reaction Rh(hfac)(CO)* → Rh(hfac)* + CO* on Rh(100), hfac: hexafluoroacetylacetonate
functional: harmonic transition-state theory on optB88-vdW//rev-vdW-DF2
remark: the same calculation in rev-vdW-DF2 missed its lab check on barriers; a bond is so stretched that an adsorbate may be little more than its pieces
log10 of the reverse reaction rate per site in s⁻¹ at unit coverages and 300 °C: 10.9

reaction Ru(EtCp)(dmpd)* + O* → Ru(CH3C(CH2)CHC(CH2)CH2)(EtCp)* + OH* on Ru(10-15), dmpd: 2,4-dimethylpentadienyl
functional: harmonic transition-state theory on rev-vdW-DF2
remark: this method missed its lab check on barriers; an adsorbate's ring lies on the surface, and has nearly left its metal; the barrier may be far too high, as the path may not begin at the reactant's lowest pose
log10 of the reverse reaction rate per site in s⁻¹ at unit coverages and 300 °C: -10.2